crystal & symmetry & functional & result \\
\hline
monoclinic Cs$_2$TlPu$_3$O$_{12}$ & C2/m & r²SCAN+U & per-atom electron population of the occupied Cs(5p) states 5.9; normalized first moment of the occupied Cs 5p projected density of states about the VBM -7.04 eV; per-atom electron population of the occupied Tl(6s) states 0.9; normalized first moment of the occupied Tl 6s projected density of states about the VBM -5.19 eV; per-atom electron population of the occupied Tl(6p) states 0.6; normalized first moment of the occupied Tl 6p projected density of states about the VBM -3.40 eV \\
Y3PtZn3Ge2 & P-62m & r2SCAN & per-atom electron population of the occupied Y(4d) states 2.3; E$_F$-referenced center of mass of the occupied Y 4d partial DOS -2.48 eV; per-atom electron population of the occupied Pt(5d) states 9.1; E$_F$-referenced center of mass of the occupied Pt 5d partial DOS -3.37 eV; per-atom electron population of the occupied Zn(3d) states 10; E$_F$-referenced center of mass of the occupied Zn 3d partial DOS -7.26 eV \\
orthorhombic La$_{11}$Ni$_4$Al$_9$ & Cmmm & r2SCAN & per-atom electron population of the occupied La(5d) states 2.3; E$_F$-referenced center of mass of the occupied La 5d partial DOS -1.94 eV; per-atom electron population of the occupied La(4f) states 0.2; E$_F$-referenced center of mass of the occupied La 4f partial DOS -1.18 eV; per-atom electron population of the occupied Ni(3d) states 8.8; E$_F$-referenced center of mass of the occupied Ni 3d partial DOS -1.92 eV \\
Ba3Ir4Sn16 & I4/mmm & r2SCAN & per-atom electron population of the occupied Ba(5p) states 6.0; E$_F$-referenced center of mass of the occupied Ba 5p partial DOS -14.21 eV; per-atom electron population of the occupied Ir(5d) states 8.2; E$_F$-referenced center of mass of the occupied Ir 5d partial DOS -2.76 eV; per-atom electron population of the occupied Sn(5s) states 1.5; E$_F$-referenced center of mass of the occupied Sn 5s partial DOS -7.33 eV \\
K2Ba2USe6 & C2/m & r²SCAN+rVV10 & per-atom electron population of the occupied K(3p) states 6.0; normalized first moment of the occupied K 3p projected density of states about the VBM -13.26 eV; per-atom electron population of the occupied Ba(5p) states 6.0; normalized first moment of the occupied Ba 5p projected density of states about the VBM -12.21 eV; per-atom electron population of the occupied U(6d) states 2.9; per-atom electron population of the occupied U(5f) states 2.8 \\
tetragonal Sr$_2$Ir$_3$PdSn$_4$ & P$\bar{4}$m2 & r2SCAN & per-atom electron population of the occupied Sn(5p) states 2.8; E$_F$-referenced center of mass of the occupied Sn 5p partial DOS -3.34 eV \\
tetragonal La$_2$RhPt$_3$Ga$_4$ & P$\bar{4}$m2 & r2SCAN & per-atom electron population of the occupied Pt(5d) states 8.9; E$_F$-referenced center of mass of the occupied Pt 5d partial DOS -3.70 eV; per-atom electron population of the occupied Ga(4s) states 1.2; E$_F$-referenced center of mass of the occupied Ga 4s partial DOS -6.82 eV; per-atom electron population of the occupied Ga(4p) states 2.1; E$_F$-referenced center of mass of the occupied Ga 4p partial DOS -3.21 eV \\
hexagonal MoRu$_3$ & P6$_3$/mmc & r2SCAN & per-atom electron population of the occupied Mo(4d) states 5.1; E$_F$-referenced center of mass of the occupied Mo 4d partial DOS -2.76 eV; per-atom electron population of the occupied Ru(4d) states 7.2; E$_F$-referenced center of mass of the occupied Ru 4d partial DOS -2.85 eV \\
trigonal La$_3$Ga$_5$SiO$_{14}$ (lanthanum gallium silicate) & P3 & r2SCAN & per-atom electron population of the occupied Ga(4p) states 0.7; normalized first moment of the occupied Ga 4p projected density of states about the VBM -3.01 eV; per-atom electron population of the occupied Si(3p) states 0.9; normalized first moment of the occupied Si 3p projected density of states about the VBM -4.12 eV; per-atom electron population of the occupied O(2p) states 4.9; normalized first moment of the occupied O 2p projected density of states about the VBM -1.97 eV \\
hexagonal Pd$_5$AuIn$_3$ & P6$_3$/mcm & r2SCAN & per-atom electron population of the occupied Pd(4d) states 9.4; E$_F$-referenced center of mass of the occupied Pd 4d partial DOS -2.91 eV; per-atom electron population of the occupied Au(5d) states 9.7; E$_F$-referenced center of mass of the occupied Au 5d partial DOS -4.51 eV; per-atom electron population of the occupied In(5s) states 1.1; E$_F$-referenced center of mass of the occupied In 5s partial DOS -6.18 eV \\
tetragonal TaNbNiPd & P4mm & r2SCAN & per-atom electron population of the occupied Pd(4d) states 9.1; E$_F$-referenced center of mass of the occupied Pd 4d partial DOS -3.99 eV \\
monoclinic Ag$_5$Sn$_2$Se$_7$ & C2 & r²SCAN+rVV10 & per-atom electron population of the occupied Ag(4d) states 9.8; E$_F$-referenced center of mass of the occupied Ag 4d partial DOS -3.48 eV; per-atom electron population of the occupied Sn(5s) states 1.3; E$_F$-referenced center of mass of the occupied Sn 5s partial DOS -8.22 eV; per-atom electron population of the occupied Sn(5p) states 2.0; per-atom electron population of the occupied Se(4p) states 4.7 \\